Simulation summary

Formula	Symmetry	Case	Method	Remark	Result
Fe2CoNiB2	Pma2	+0.5% biaxial strain in the (001) plane	PET-OMat-S (machine-learned potential)	-	strain energy per atom 0.495 meV atom⁻¹; average in-plane stress (σxx + σyy)/2 (tensile > 0) 1.777 GPa
face-centered cubic Au	-	-0.8% uniaxial strain along [001]	PET-OMat-S (machine-learned potential)	-	strain energy per atom -0.023 meV atom⁻¹; axial stress under uniaxial loading (tensile positive) 0.037 GPa
α-quartz SiO2	-	-1% biaxial strain in the (0001) plane	Tersoff (force field)	-	strain energy per atom 0.916 meV atom⁻¹; average in-plane stress (σxx + σyy)/2 (tensile > 0) -1.079 GPa
ordered Mg0.25Zn0.75O	P3m1	+1.6% biaxial strain in the (0001) plane	PET-OMat-S (machine-learned potential)	-	strain energy per atom 4.010 meV atom⁻¹; average in-plane stress (σxx + σyy)/2 (tensile > 0) 3.171 GPa
GeSi5	I-4m2	-0.75% biaxial strain in the (001) plane	GGA-PBE	-	strain energy per atom 1.212 meV atom⁻¹; average in-plane stress (σxx + σyy)/2 (tensile > 0) -1.228 GPa
ordered Si0.5Sn0.5	R-3m	+2% biaxial strain in the (11-20) plane	GGA-PBE	-	strain energy per atom 8.157 meV atom⁻¹; average in-plane stress (σxx + σyy)/2 (tensile > 0) 2.233 GPa
W6PtAl	Pm-3	+1% biaxial strain in the (001) plane	PET-OMAD-S (machine-learned potential)	-	strain energy per atom 5.622 meV atom⁻¹; average in-plane stress (σxx + σyy)/2 (tensile > 0) 5.755 GPa
Ge2PBr	-	2D form, -2.4% biaxial strain in its plane	PET-OMAD-S (machine-learned potential)	-	strain energy per atom 7.252 meV atom⁻¹; mean in-plane stress (σxx + σyy)/2 (negative in compression) -2.434 N/m
YAlO3	R-3c	+1.5% biaxial strain in the (0001) plane	PET-OMat-S (machine-learned potential)	-	strain energy per atom 6.707 meV atom⁻¹; average in-plane stress (σxx + σyy)/2 (tensile > 0) 6.785 GPa
Ba4SrZr5O15	Cmmm	+2.25% biaxial strain in the (001) plane, other dimensions held	GGA-PBE	doubtful	strain energy per atom 16.35 meV atom⁻¹
SrPbTi2O6	P4/mmm	+2% biaxial strain in the (001) plane	r2SCAN+rVV10	-	strain energy per atom 10.55 meV atom⁻¹; average in-plane stress (σxx + σyy)/2 (tensile > 0) 7.099 GPa
HfZrTiTe6	P3m1	-1.5% biaxial strain in the (0001) plane	PBE+D3(BJ)	-	strain energy per atom 3.457 meV atom⁻¹; average in-plane stress (σxx + σyy)/2 (tensile > 0) -1.399 GPa
HfWN2	P-6	+0.8% biaxial strain in the (0001) plane	SevenNet-l3i5 (machine-learned potential)	-	strain energy per atom 1.535 meV atom⁻¹; average in-plane stress (σxx + σyy)/2 (tensile > 0) 2.525 GPa
Nb3W3Co6Ag	Cm	+2.25% shear strain between [010] and [001]	PET-MAD-S 1.6 (machine-learned potential)	-	strain energy per atom 1.847 meV atom⁻¹; shearing stress 1.913 GPa
HfTi3N4	P4/mmm	+0.5% biaxial strain in the (001) plane	SevenNet-0 (machine-learned potential)	-	strain energy per atom 1.098 meV atom⁻¹; average in-plane stress (σxx + σyy)/2 (tensile > 0) 3.411 GPa
WMo	Cmmm	-3% biaxial strain in the (100) plane	EAM (force field)	-	strain energy per atom 47.81 meV atom⁻¹; average in-plane stress (σxx + σyy)/2 (tensile > 0) -16.12 GPa